Simulation summary

Ga₂AgRhLa in Cmme
functional: PBEsol
mean density of states in a window of roughly ±0.4 eV centred on E_F: 0.552 states/eV per atom

In₂Se (indium(I) selenide) in P6₃/mmc, neutral V_Se defect, periodic cell with 24 atoms
functional: r2SCAN+SOC
mean density of states in a window of roughly ±0.4 eV centred on E_F: 0.321 states/eV per atom

SrMnSb2 in P4/nmm, Sn substituting for Sb (8-fold site), 1 in 16
functional: r2SCAN
remark: not the ground state
mean density of states in a window of roughly ±0.4 eV centred on E_F: 0.457 states/eV per atom
spin polarization near the Fermi level: -38.55 %
net spin magnetization integrated over the cell: 37.34 μ_B
maximum atom-resolved spin moment: 4.439 μ_B

TiVCN in R3m
functional: r2SCAN
mean density of states in a window of roughly ±0.4 eV centred on E_F: 0.498 states/eV per atom

Y2PtSi3 in P6/mmm
functional: SCAN
mean density of states in a window of roughly ±0.4 eV centred on E_F: 0.296 states/eV per atom

Zn₂La₂SiGe in C222₁
functional: PBEsol
mean density of states in a window of roughly ±0.4 eV centred on E_F: 0.552 states/eV per atom
G_VRH: 57.21 GPa
Hill-averaged Young's modulus: 138.7 GPa
frequency of the highest optical mode at Γ in the computed cell: 341.2 cm-1
alloy formation enthalpy from the I4̄m2 parent compounds LaZnSi and LaZnGe: 1.142 meV atom⁻¹
Voigt-Reuss-Hill Poisson ratio ν_VRH: 0.212

NbZrPb₂O₆ in R3m, Cu_Pb defect (site 1 of 2), on 1 of 8 sublattice sites
functional: r2SCAN+SOC
mean density of states in a window of roughly ±0.4 eV centred on E_F: 0.388 states/eV per atom

Cu₁₂IrNi in P1̄
functional: r2SCAN
mean density of states in a window of roughly ±0.4 eV centred on E_F: 0.517 states/eV per atom
alloy formation enthalpy from the C2/m parent compounds NiCu₆ and IrCu₆: -2.811 meV atom⁻¹

CaRhFeAsP in C2
functional: MS1
mean density of states in a window of roughly ±0.4 eV centred on E_F: 0.373 states/eV per atom

InSc₄S₂ in Cmcm, neutral V_S defect, periodic cell with 28 atoms
functional: r2SCAN
mean density of states in a window of roughly ±0.4 eV centred on E_F: 0.647 states/eV per atom

La4Si3 in I-43d, Ca substituting for La, 6.25% Ca
functional: r2SCAN
remark: doubtful
mean density of states in a window of roughly ±0.4 eV centred on E_F: 0.559 states/eV per atom

MnHf₂B₂ in P4/mbm
functional: MS-B86bl
mean density of states in a window of roughly ±0.4 eV centred on E_F: 0.383 states/eV per atom

MnPt14Pd in P4/mmm
functional: BEEF-vdW
mean density of states in a window of roughly ±0.4 eV centred on E_F: 1.327 states/eV per atom
spin polarization near the Fermi level: 7.01 %
maximum atom-resolved spin moment: 3.760 μ_B

TaSe₄ in C2/c
functional: r2SCAN+SOC
mean density of states in a window of roughly ±0.4 eV centred on E_F: 0.258 states/eV per atom

MgCaBa in I4mm
functional: r2SCAN
mean density of states in a window of roughly ±0.4 eV centred on E_F: 1.032 states/eV per atom

Al₂ScLa in Fm3̄m, neutral La_Al defect, periodic cell with 64 atoms
functional: r2SCAN
mean density of states in a window of roughly ±0.4 eV centred on E_F: 0.495 states/eV per atom